DFT results

## Sn on In's site with added F near the interface of amorphous HfO2 on amorphous In2O3, 6.6 Å into the amorphous In2O3 from interface 1
HSE06 results
remark: one site in one model; a metastable level; the glass itself may hold the carrier; the passivant doesn't stay bonded at the defect; includes a wider rearrangement of the stack; this method missed its lab check
ε(+1/0) − E_VBM, a-In₂O₃: 1.37 eV